Computed values

## amorphous indium-gallium oxide (1:1 In:Ga), O atom (bonded to 1 In and 2 Ga; 2.88 Å from the defect) at interstitial H (charge -1; as a hydroxyl; nearest metals In at 2.5 Å, In at 2.5 Å, In at 2.6 Å, In at 2.8 Å and Ga at 3.0 Å)
r2SCAN meta-GGA results
remark: such values missed their lab check; a learned potential made the glass; metals trap two of the electrons, and in HSE06 such forms are almost never as stable as charge +1; includes a lasting rearrangement of the glass
C_Q(¹⁷O): 4.67 MHz
EFG asymmetry parameter η: 0.48

## amorphous Y2Si2O7, one triplet O2 molecule, at one cell's bottleneck, in a ring of 2 Y, 4 Si and 6 O atoms, centred 1.34 Å from the nearest atom of the undisturbed glass, closest contact O to O 2.39 Å
PBE0-D3(BJ) on r2SCAN+rVV10 geometries results
remark: not checked against measurements; a learned potential made the glass; bonds of the glass change; the search can miss sites where the gas takes an electron or reacts; a lower path may be missing
activation energy for permeation, from the gas phase to the top of the easiest path through the glass: 2.64 eV
Ea for diffusion (highest transition state on the easiest route through the glass vs. the most stable site): 2.21 eV

## O vacancy holding one H in amorphous In-Sn oxide (In:Sn = 5:1), mean across sites, EF at CBM, reservoirs ½O2 and ½H2
HSE06 (relaxed in HSE06) results
remark: a learned potential made the glass; not checked against measurements; some of its traps are shallow in r2SCAN, and may ionise in a larger cell; at some sites another trap is over 1 eV lower
E_form, charge state -1: 5.02 eV

## bare WC(0001), ending in W, ordered monolayer of the phosphonic acid C12H27O3P (R-PO(OH)2 → RPO3H* + ½ H2, R = dodecyl), packing density 3.9 molecules/nm², 2 per supercell
rev-vdW-DF2 results
remark: this kind of calculation missed its lab check
film thickness from the topmost atom of the uncoated substrate to the topmost atom of the monolayer, ignoring hydrogen: 14.0 Å

## amorphous InGaZnO4 (cooled at 3 K/ps), Zn atom (with a share of the trapped electrons; neighbours O at 2.00, 2.05 and 2.08 Å; nearest metal Ga at 2.42 Å; 2.46 Å from the defect) at interstitial H (charge -1; as a hydroxyl; nearest metals Zn at 2.5 Å, In at 2.6 Å, In at 2.7 Å, In at 2.7 Å and In at 2.7 Å)
HSE06 on r2SCAN geometries results
remark: such values missed their lab check; a learned potential made the glass; metals trap two of the electrons, and in HSE06 such forms are almost never as stable as charge +1; includes a lasting rearrangement of the glass
electric quadrupole interaction constant C_Q(⁶⁷Zn): 20.7 MHz
EFG asymmetry parameter η: 0.60

## amorphous Si2N2O terminated with 1.7 NH2, 3.4 OH and 3.4 NH groups per nm², etch step (*O)SiF3 + HF(g) + HF(g) → *OH + HF(g) + SiF4(g) (HF breaking the last Si-O back bond, with a second HF as the proton's relay; once the site has reacted with 2 HF; the site also has a dative bond to *NH2), the Si atom with initial neighbours F 1.64 Å, F 1.64 Å, F 1.67 Å, N 1.75 Å, O 1.77 Å, cleaving its 1.77 Å bond, 1.18 nm² slab cell
transition-state theory on HSE06-D3(BJ)//r2SCAN+rVV10 results
remark: r2SCAN+rVV10 missed its lab check on barriers; a higher saddle may lie on the way; a proton is already shared or passed in the adsorbed state; its edge-sharing tetrahedra may be unusually reactive; one patch of a glass that a learned potential made; one site of one small amorphous model; other bonds change too; the reference surface relaxed to a lower form; the relay never takes the proton; the surface is metastable, as it has a lower form
base-10 logarithm of the first-order rate constant in s⁻¹ for reaction of the adsorbed reactant at 25 °C: -18.5
base-10 logarithm of the first-order rate constant in s⁻¹ for reaction of the adsorbed reactant at 250 °C: -4.9
base-10 logarithm of the first-order rate constant in s⁻¹ for reaction of the adsorbed reactant at 600 °C: 2.4

## pristine (-111) facet of m-HfO2, Cl atom (in Cl2P; bonded to P, and to Hf of the surface; one of 2 alike) of reacted PCl3 (split into Cl2P (on Hf and O) and Cl (on Hf)), surface concentration Γ = 0.76 nm⁻²
PBEsol ΔSCF on r2SCAN+rVV10 geometries results
remark: its lab check passed, but had no case like this; other products may be lower
Cl 2p3/2 core-level binding energy (CLBE, from the surface's pre-adsorption vacuum level, aligned to one measured peak): 204.89 eV

## Sn-O bond breaking by H3PO4(aq) in SnO2 modeled as a Sn(OH)3-OSn(OH)3 cluster, with 2 extra explicit water molecules and 1 M etchant, route where the new group first attaches to the metal
PBE0-D3(BJ)/SMD//B3LYP-D4 results
remark: this method missed its lab check; the change with temperature is unreliable; rough, as its top isn't a saddle; the metal has fewer neighbors than in many solids, so may react far more easily than its film; the metal may hold too few waters; ωB97M-V's barriers on metals are below measured ones; forms with a further bridge, which can be much lower, were left out
log10 of the reaction rate per bond in 1/s from the Eyring equation at 80 °C with 1 M etchant: 6.0
log10 of the reaction rate per bond in 1/s from the Eyring equation at 160 °C with 1 M etchant: 7.4

## α-cristobalite SiO2(101) with 4.9 single silanols per nm², reaction O-H* + SiMe3(OMe) + NH3 → O-SiMe3* + MeOH + NH3 (first ligand exchange), 1.63 nm² cell
HSE06-D3(BJ)//r2SCAN+rVV10 results
remark: r2SCAN+rVV10 missed its lab check on barriers; a higher saddle may lie on the way; a lower path may exist; the saddle covers only a later part of the step; the saddle covers only part of the step
Ea,rev (from adsorbed products): 1.25 eV

## clean Si(001)-2×1, strained by +1.5% in its plane, neutral P atom on Si's site, simulation box cross-sectional area: 2.44 nm2
rev-vdW-DF2//r2SCAN+rVV10 results
remark: r2SCAN+rVV10 missed its lab check; the reference's carrier lies at the surface, so it depends on that one's depth
sixth-layer segregation energy relative to the ninth layer, negative if favourable: -0.11 eV

## rutile germanium oxide, migration of the platinum interstitial, path: the lowest for long-range travel along one line, charge +2
r2SCAN meta-GGA results
remark: not checked against measurements
lowest principal component of the activation elastic dipole tensor, transition state minus the orientation average of the ground state (positive if the crystal expands): -28.0 eV
middle eigenvalue of ΔP = P_saddle − ⟨P_ground state⟩, with ⟨ ⟩ the average over orientations (positive for lattice expansion): 6.0 eV
maximum eigenvalue of the elastic dipole difference P_saddle − ⟨Pgs⟩, with ⟨ ⟩ the average over orientations (positive = expansive): 6.0 eV

## Ge(100)-(2×1) with each dimer carrying OH on one atom and H on the other, OH always on the same side of the row, reaction O-H* + Sn(NMe2)4 → O-Sn(NMe2)3* + HNMe2 (first ligand exchange), slab model with a 1.28 nm² lateral cell
ωB97M-V//r2SCAN+rVV10 results
remark: r2SCAN+rVV10 missed its lab check on barriers
activation energy from the adsorbed state: 0.11 eV
apparent activation energy (TS relative to the separated reactants): -1.02 eV
Ea,rev (from adsorbed products): 0.48 eV
overall barrier height, largest energy difference between any state and a later, higher one, counting desorption: 0.39 eV

## rhombohedral perovskite lanthanum aluminum oxide, complex formed by substitutional magnesium on the aluminum site and substitutional nitrogen on the oxygen site (Mg_Al–N_O), lowest-energy structure taken separately for each charge
HSE06 hybrid DFT results
remark: rough, as the host's stress is far from linear; not checked against measurements
relaxation volume for q = +2, EF at the VBM: 18.0 Å3
relaxation volume (charge state +2, electron reservoir at the CBM): 15.1 Å3
gradient of formation energy against tensile biaxial strain, (001) plane, charge +2, p-type limit (EF at VBM): -422 meV/%
minimum ∂E_form/∂ε over orientations, uniaxial tension along [100] with lateral relaxation, charge state +2, Fermi level at Ev: -140 meV/%
upper limit over orientations of the formation energy vs. tensile strain slope, uniaxial stress along [100], charge +2, Fermi energy at the valence band edge: -32 meV/%

## bare AlN(10-10), ordered monolayer of the sulfonic acid C18H38O3S (R-SO3H → RSO3* + H*, R = octadecyl, H* on a surface anion)
BEEF-vdW on rev-vdW-DF2 geometries results
remark: this kind of calculation missed its lab check
energetically most favorable coverage on a per-molecule basis (out of 2.59, 3.24 and 4.32): 3.24 molecules/nm²

## gaseous WS2, name: tungsten disulfide
G0W0@ωB97X-D3(BJ)//ωB97X-D3(BJ) results
remark: not checked against measurements; a ground state's spin is unsure
EB of occupied level 1 (numbered from the HOMO, degenerate levels grouped): 8.2 eV
EB of occupied level 2 (numbered from the HOMO, degenerate levels grouped): 9.3 eV
EB of occupied level 3 (numbered from the HOMO, degenerate levels grouped): 9.5 eV
EB of occupied level 4 (numbered from the HOMO, degenerate levels grouped): 10.2 eV
EB of occupied level 5 (numbered from the HOMO, degenerate levels grouped): 10.7 eV
EB of occupied level 6 (numbered from the HOMO, degenerate levels grouped): 10.8 eV

## titanium monocarbide [Fm-3m, no. 225], substitutional niobium on the titanium site (Nb_Ti)
optB86b-vdW on r2SCAN geometries results
remark: not checked against measurements
solution energy of Nb relative to bulk Nb and bulk Ti: 0.26 eV

## V_N defect in the interface region of a-Al2O3 on a-Si3N4, layer: amorphous Si3N4, distance from interface 2: 1.8 Å, bonded atoms: 3 Si
r2SCAN meta-GGA results
remark: one site in one model; a metastable level in HSE06; the glass itself may hold the carrier; the same calculation in HSE06 missed its lab check
thermodynamic charge-state transition energy (+3/+2) measured from the valence band top of amorphous Si3N4: 0.63 eV

## (100)-oriented Si0.5Ge0.5 with a 2×1 surface whose dimer atoms each carry one H, etch step (*Si)GeH3 + *Ge-H → *Si + *Ge + GeH4(g) (GeH4 leaving, with a neighbour's H; once the site has reacted with 2 H2), initial coordination shell of the reacting Ge: 3 H at 1.53, 1.53 and 1.54 Å plus 1 Si at 2.40 Å, scissile bond 2.40 Å, supercell area 1.22 nm²
transition-state theory on r2SCAN+rVV10 results
remark: this method missed its lab check on barriers; one random arrangement of the alloy
log10(k/s⁻¹) for barrier crossing at 25 °C: -14.4
log10(k/s⁻¹) for barrier crossing at 250 °C: -2.3
log10(k/s⁻¹) for barrier crossing at 600 °C: 4.2

## amorphous In-Ga oxide (In:Ga = 2:1), Ga atom (neighbours O at 1.82, 1.87, 1.94 and 1.99 Å; nearest metal Ga at 2.91 Å; 2.08 Å from the defect) at an O vacancy with one H 2.7 Å away (charge 0; as H on metal; the missing O was bonded to 2 In and 2 Ga; the metals nearest to the vacant site are In at 1.9 Å, Ga at 2.1 Å, In at 2.2 Å, Ga at 2.5 Å and Ga at 3.6 Å)
HSE06 on r2SCAN geometries results
remark: not checked against measurements; a learned potential made the glass; this method's Ga and In couplings were 30 to 70% too small in two measured radicals; the isotropic part lacks core polarization; this form is never the stable one in HSE06
isotropic component of the ⁶⁹Ga hyperfine coupling tensor: 569 MHz
smallest-magnitude principal value of the ⁶⁹Ga hyperfine tensor: 537 MHz
gallium-69 principal hyperfine parameter A of intermediate magnitude: 538 MHz
largest-magnitude ⁶⁹Ga A-tensor principal component: 631 MHz

## cleavage of the Si–O bond in the Sn silicate model cluster SiF3-OSn(OH)3 by aqueous OH⁻, 3 added explicit waters, c(etchant) = 1 mol/L, along the associative path
r2SCAN-D4/SMD//B3LYP-D4 results
remark: this method missed its lab check; the metal has fewer neighbors than in many solids, so may react far more easily than its film; the metal may hold too few waters; forms with a further bridge, which can be much lower, were left out
activation free energy at 25 °C (largest rise from the reactants or any earlier minimum): 27.1 kJ mol⁻¹
log10 of the reaction rate per bond in 1/s from the Eyring equation at 25 °C with 1 M etchant: 8.1

## hydroxylated anatase TiO2 (001) facet with 4.7 singly coordinated OH groups per nm², N atom (in C7H11NTi; bonded to 2 C and Ti) of the adsorbed product of the step O-H* + O-Ti(C5H5)(NMe2)2* → (O)2Ti(C5H5)(NMe2)* + HNMe2 (earlier: TiCp(NMe2)3 binds at O-H and loses NMe2 as HNMe2), surface concentration Γ = 0.78 nm⁻²
r2SCAN ΔSCF on r2SCAN+rVV10 geometries results
remark: not checked against measurements; the real surface's full reconstruction is left out; the product may have lower forms
core-level N 1s binding-energy shift (relative to N bonded to 2 C and Ti in gaseous TiCp(NMe2)3): 0.14 eV
initial-state part of the N 1s shift (relative to N bonded to 2 C and Ti in gaseous TiCp(NMe2)3): 1.19 eV
final-state (screening) part of the N 1s shift (relative to N bonded to 2 C and Ti in gaseous TiCp(NMe2)3): -1.05 eV

## ordered AlSb0.5As0.5 [P-4m2, no. 115], substitutional phosphorus on the aluminum site (P_Al), chemically ordered alloy, elemental reservoirs (Δμi = 0 for all species)
r2SCAN+rVV10 with HSE06 band edges results
remark: not checked against measurements
ΔHf (EF = E_VBM + Eg/2): 2.32 eV
equilibrium charge state for a mid-gap Fermi level: 1 e

## clean Ta(110) single-crystal surface, ordered monolayer of the sulfonic acid C12H26O3S (R-SO3H → RSO3* + ½ H2, R = dodecyl), packing density 4.35 molecules/nm², 1 per supercell
BEEF-vdW on rev-vdW-DF2 geometries results
remark: this kind of calculation missed its lab check; such changes were mostly too negative; its size may be too small, as electrons can leak through the layer
work function change upon coating: -3.23 eV

## Zn4SeS3 [P-43m], interstitial Ni, an ordered alloy
r2SCAN with HSE06 band edges results
remark: a lower state may be missing
zero-phonon line energy E_ZPL for capture of a hole by the defect with charge 0: 1.54 eV
E_rel (h⁺ capture at q = 0): 0.36 eV
⟨ħω⟩ (h⁺ capture, initial q = 0): 28 meV
lower-bound estimate of the Huang–Rhys parameter S for hole trapping in charge state 0: 13.0
classical barrier for nonradiative hole capture in charge state 0: 0.97 eV
spectral width of the emission at T = 300 K (h⁺ capture, initial q = 0): 0.33 eV

## platinum silicide [Pnma, no. 62], structure type MnP, lattice parameters b < a < c, [001] tensile test under uniaxial stress conditions
GGA-PBEsol results
remark: the same calculation in r2SCAN missed its lab check; in r2SCAN the structure is unstable, or nearly so, even before it's strained; earlier instabilities weren't tested
ideal tensile strength σ_ideal at the first Cauchy stress maximum: 16.0 GPa

## In-Ga-Zn oxide (amorphous, 3:1:1 metal atomic ratio), O atom (bonded to 3 In and 1 Zn; 3.61 Å from the defect) at interstitial H (charge -1; as a hydroxyl; nearest metals Zn at 2.4 Å, In at 2.6 Å, Ga at 2.6 Å, In at 2.7 Å and In at 2.9 Å)
r2SCAN meta-GGA results
remark: such values missed their lab check; a learned potential made the glass; metals trap two of the electrons, and in HSE06 such forms are almost never as stable as charge +1; includes a lasting rearrangement of the glass
C_Q(¹⁷O): 1.41 MHz
EFG asymmetry parameter η: 0.82

## bixbyite In2O3 [Ia-3], Ag on In's site, charge +1, spin 1/2, on the In site with 6 O at a mean 2.18 Å, about Ci symmetry, nucleus: In with 6 O at 2.11 to 2.22 Å, 3.84 Å from the atom with the most spin, mean of 2 alike
HSE06 hybrid DFT results
quadrupolar coupling constant CQ of ¹¹⁵In: -135 MHz
EFG asymmetry parameter η: 0.23
spin-up minus spin-down electron count in the atom's Voronoi cell: 0.000 electrons

## ordered Hf0.5Zr0.5O2 [Pc, no. 7], substitutional yttrium on the zirconium site (Y_Zr), polar orthorhombic phase, Hf and Zr in alternate (001) planes, charge 0, spin 1/2, about C1 symmetry, nucleus: O with 2 Hf at 2.05 to 2.28 Å and 1 Zr at 2.18 Å, 2.39 Å from the atom with the most spin
HSE06 hybrid DFT results
remark: a lower, rearranged state exists
integrated p spin density inside the atomic PAW sphere: 0.231 electrons

## amorphous La2O3 with one added Sb atom, charge q = +3, average of all cells
r2SCAN meta-GGA results
remark: a learned potential made the glass
Bader charge of Sb at the start of migration: 1.78 e
initial-state total magnetic moment for migration: 0.0 Bohr magnetons
NN distance of Sb (initial state, IS, of the migration path): 1.97 Å
elastic strain energy of the glass network at the start of migration: 4.37 eV

## the gas-phase dissociative ionization e⁻ + PtCpMe3 → PtCpMe2⁺ + CH3 + 2 e⁻
r2SCAN-D4//ωB97X-D3(BJ) results
remark: not checked against measurements
thermochemical threshold Eth(0 K): 8.95 eV

## amorphous indium-gallium oxide (1:5 In:Ga), O atom (bonded to 1 In and 2 Ga; 3.23 Å from the defect) at an O vacancy (charge +2; the missing O was bonded to 1 In and 2 Ga; nearest metals Ga at 2.4 Å, Ga at 2.6 Å, In at 2.6 Å, In at 3.0 Å and Ga at 3.1 Å)
HSE06 on r2SCAN geometries results
remark: such values missed their lab check; a learned potential made the glass; includes a lasting rearrangement of the glass
C_Q(¹⁷O): 4.02 MHz

## m-zirconium oxide, complex formed by substitutional germanium on the zirconium site and substitutional magnesium on the zirconium site (Ge_Zr–Mg_Zr), charge -2, atom: Mg with 7 O at 2.09 to 2.65 Å, part of the defect
PBEsol ΔSCF on r2SCAN geometries results
remark: such values missed their lab check, which had only other elements; the frozen core may make Mg's shifts 10 to 20% too large
Mg 2p core-level binding energy shift relative to substitutional Mg on the Zr site in charge state -2: 0.24 eV